DFT results

* rhombohedral indium telluride (In2Te3) in R-3m, 2D sheet, 1 ML: PBE+D3(BJ) work function φ 5.32 eV
* RbAu in Pm-3m, neutral Rb interstitial, 32-atom cell: GGA-PBEsol maximum atomic displacement in the host lattice 2.735 Å